Computed values

Within DFT (r2SCAN), Ga5Zn2Mg5 in C2/m is found to have a reflectivity for light of wavelength 450 nm of 78 %, a reflectivity for light of wavelength 550 nm of 78 %, a reflectivity for light of wavelength 633 nm of 74 % and a reflectivity for light of wavelength 650 nm of 74 %.

Ti2Hf in P-62m was studied in DFT (r2SCAN), where its reflectivity for light of wavelength 450 nm equals 59 %, its reflectivity for light of wavelength 550 nm equals 60 %, its reflectivity for light of wavelength 633 nm equals 60 % and its reflectivity for light of wavelength 650 nm equals 60 %.

CeReB4 in Pbam was studied in DFT (r2SCAN), where its reflectivity for light of wavelength 450 nm equals 45 %, its reflectivity for light of wavelength 550 nm equals 47 %, its reflectivity for light of wavelength 633 nm equals 45 % and its reflectivity for light of wavelength 650 nm equals 46 %.

Ga2CuHf2 in C2/m was studied in DFT (r2SCAN), where its reflectivity for light of wavelength 450 nm equals 41 %, its reflectivity for light of wavelength 550 nm equals 48 %, its reflectivity for light of wavelength 633 nm equals 51 % and its reflectivity for light of wavelength 650 nm equals 52 %.

Pt4Tm3 in R-3 was studied in DFT (r2SCAN), where its reflectivity for light of wavelength 450 nm equals 49 %, its reflectivity for light of wavelength 550 nm equals 56 %, its reflectivity for light of wavelength 633 nm equals 55 % and its reflectivity for light of wavelength 650 nm equals 56 %.

Within DFT (r2SCAN), ErAuIn in P-62m is found to have a reflectivity for light of wavelength 450 nm of 47 %, a reflectivity for light of wavelength 550 nm of 60 %, a reflectivity for light of wavelength 633 nm of 57 % and a reflectivity for light of wavelength 650 nm of 58 %.

Within DFT (r2SCAN), ZnAu2Hf in P4/mmm is found to have a reflectivity for light of wavelength 450 nm of 44 %, a reflectivity for light of wavelength 550 nm of 49 %, a reflectivity for light of wavelength 633 nm of 67 % and a reflectivity for light of wavelength 650 nm of 70 %.

PdSc3C4 in Immm was studied in DFT (r2SCAN), where its reflectivity for light of wavelength 450 nm equals 34 %, its reflectivity for light of wavelength 550 nm equals 45 %, its reflectivity for light of wavelength 633 nm equals 47 % and its reflectivity for light of wavelength 650 nm equals 47 %.

Within DFT (r2SCAN), Ga2AuPdSr in P4/nmm is found to have a reflectivity for light of wavelength 450 nm of 69 %, a reflectivity for light of wavelength 550 nm of 74 %, a reflectivity for light of wavelength 633 nm of 73 % and a reflectivity for light of wavelength 650 nm of 72 %.

Within DFT (r2SCAN), CuZr2Sc in P4mm is found to have a reflectivity for light of wavelength 450 nm of 54 %, a reflectivity for light of wavelength 550 nm of 55 %, a reflectivity for light of wavelength 633 nm of 59 % and a reflectivity for light of wavelength 650 nm of 60 %.

Fe2Ga in P-62m was studied in DFT (r2SCAN), where its reflectivity for light of wavelength 450 nm equals 53 %, its reflectivity for light of wavelength 550 nm equals 54 %, its reflectivity for light of wavelength 633 nm equals 56 % and its reflectivity for light of wavelength 650 nm equals 57 %.

Within DFT (r2SCAN), GaZn8 in I4/mmm is found to have a reflectivity for light of wavelength 450 nm of 75 %, a reflectivity for light of wavelength 550 nm of 90 %, a reflectivity for light of wavelength 633 nm of 95 % and a reflectivity for light of wavelength 650 nm of 95 %.